DFT results

CdSnF6 [R-3] by r2SCAN meta-GGA → net magnetization 0.0 μB per atom
ZnPtYb [Pnma] by r2SCAN meta-GGA → net magnetization 0.0 μB per atom
orthorhombic perovskite TiFeO3 by r²SCAN+U → net magnetization 0.0 μB per atom
AlKF4 [P-62m] by DFT-LDA → net magnetization 0.0 μB per atom
Cs2SrBeI6 [Cmc21] by r2SCAN meta-GGA → net magnetization 0.0 μB per atom
LaBi2TaO7 [Imma] by r2SCAN meta-GGA → net magnetization 0.0 μB per atom
Ti2HgSrO6 [P42/nmc] by r2SCAN meta-GGA → net magnetization 0.0 μB per atom
ZnRuAc2 [Amm2] by r2SCAN meta-GGA → net magnetization 0.0 μB per atom
GaInMgS4 [R3m] by r²SCAN+rVV10 → net magnetization 0.0 μB per atom
Ga2S3 [Imm2] by r²SCAN+rVV10 → net magnetization 0.0 μB per atom
Y3Al [Pm-3m] by GGA-PBEsol → net magnetization 0.0 μB per atom
Ga4Er [Imma] by r2SCAN meta-GGA (remark: 4f moments left out) → net magnetization 0.0 μB per atom